Task: estimate the r2SCAN meta-GGA result for the (100) surface of Sc5Al3 in I4/mmm (4.3 Å film).
Answer: density of states within about 0.2 eV of the Fermi level 1.306 states/eV per atom

Task: estimate the DFT (PBEsol) result for the point defect Be_Pd in palladium diselenide in Pbca (1/8 substitution).
Answer: substitution energy 0.31 eV

Q: What does DFT (PBEsol) give for the neutral point defect Vac_Fe (site 2 of 2) in Co5 Fe3 in R-3m (32-site supercell)?
A: The density of states within about 0.4 eV of the Fermi level is 0.952 states/eV per atom, the spin polarisation near the Fermi level is -64.68 %, the net spin moment of the cell is 63.65 μB and the largest spin moment on one atom is 2.742 μB.

Task: estimate the r2SCAN meta-GGA result for the (001) surface of MnTiF6 in Fm-3m (11.9 Å film).
Answer: surface energy 0.32 J/m2